Calculated properties

1. zinc-blende GaAs in F-43m, Be on Ga's site next to a vacancy of As, net spin 1 μB at charge -1 and 0 μB at charge -2: HISS + one-dimensional multiphonon theory with HSE06 coupling (remark: one charge is never the lowest (negative U); the pair isn't bound at some charges; one vibration describes it poorly; such values missed their lab check badly, and real capture can be far faster) direct multiphonon capture cross-section at 300 K (electron capture at charge -1) 2.3e-16 cm²
2. α-Al2O3 in R-3c, Zn on Al's site next to interstitial H, net spin 0 μB at charge 0 and 1 μB at charge -1, in a metastable form at charge 0: HISS + one-dimensional multiphonon theory with HSE06 coupling (remark: one charge is never the lowest (negative U); one vibration describes it poorly; from an extrapolated curve; such values missed their lab check badly, and real capture can be far faster) direct multiphonon capture cross-section at 300 K (electron capture at charge 0) 2.1e-18 cm²
3. sinoite (disilicon dinitride oxide), F at the O position (FO), net spin 1 μB at charge 0 and 0 μB at charge -1, in a metastable form at charge 0: DD-r2SCAN + one-dimensional multiphonon theory with HSE06 coupling (remark: one charge is never the lowest (negative U); it has rearranged away from the named sites; one vibration describes it poorly; depends on where the coupling is taken; such values missed their lab check badly, and real capture can be far faster) direct multiphonon capture cross-section at 300 K (electron capture at charge 0) 1.5e-14 cm²
4. wurtzite GaN in P63mc, As on N's site next to interstitial N, net spin 1 μB at charge 0 and 0 μB at charge -1: HSE06 + one-dimensional multiphonon theory (remark: the pair isn't bound at some charges; such values missed their lab check badly, and real capture can be far faster) direct multiphonon capture cross-section at 300 K (electron capture at charge 0) 7.9e-16 cm², direct multiphonon capture cross-section at 150 K (electron capture at charge 0) 1.3e-15 cm², direct multiphonon capture cross-section at 450 K (electron capture at charge 0) 5.6e-16 cm², direct multiphonon capture coefficient at 300 K (electron capture at charge 0) 2.1e-08 cm³/s, activation energy of the capture cross-section near 300 K (electron capture at charge 0) -0.02 eV
5. HfZrO4 in Pc, vacancy of O next to interstitial H, on the O site with 2 Hf + 1 Zr neighbours at a mean 2.11 Å, net spin 0 μB at charge +3 and 1 μB at charge +2: HSE06 + one-dimensional multiphonon theory (remark: one charge is never the lowest (negative U); the pair isn't bound at some charges; from an extrapolated curve; near or past the s-wave limit, so it only shows fast capture; such values missed their lab check badly, and real capture can be far faster) direct multiphonon capture cross-section at 300 K (electron capture at charge +3) 1.6e-14 cm², direct multiphonon capture cross-section at 150 K (electron capture at charge +3) 1.3e-14 cm², direct multiphonon capture cross-section at 450 K (electron capture at charge +3) 2.2e-14 cm², direct multiphonon capture coefficient at 300 K (electron capture at charge +3) 1.4e-07 cm³/s, activation energy of the capture cross-section near 300 K (electron capture at charge +3) 0.02 eV
6. β-Ga2O3 in C2/m, As on Ga's site, on the Ga site with 6 O neighbours at a mean 2.00 Å, net spin 1 μB at charge +1 and 0 μB at charge 0, in a metastable form at charge +1: HISS + one-dimensional multiphonon theory with HSE06 coupling (remark: one charge is never the lowest (negative U); the host also self-traps holes; depends on where the coupling is taken; such values missed their lab check badly, and real capture can be far faster) direct multiphonon capture cross-section at 300 K (hole capture at charge 0) 4.7e-24 cm²
7. c-boron nitride, Co at the B position (CoB), net spin 2 μB at charge 0 and 3 μB at charge -1: HISS + one-dimensional multiphonon theory with HSE06 coupling (remark: from an extrapolated curve; other routes probably dominate; such values missed their lab check badly, and real capture can be far faster) direct multiphonon capture cross-section at 300 K (hole capture at charge -1) 1.2e-19 cm²
8. 4H-silicon carbide, complex of vanadium at the Si position and a Si monovacancy, on the hexagonal site of Si and the quasi-cubic site of Si, net spin 0 μB at charge +1 and 1 μB at charge 0, in a metastable form at charge +1: r2SCAN + one-dimensional multiphonon theory with HSE06 coupling (remark: the same atoms are lower as another defect; the spin is unsure; may be a broken-symmetry spin state; one charge would lose its carrier to a band; such values missed their lab check badly, and real capture can be far faster) direct multiphonon capture cross-section at 300 K (hole capture at charge 0) 1.7e-17 cm²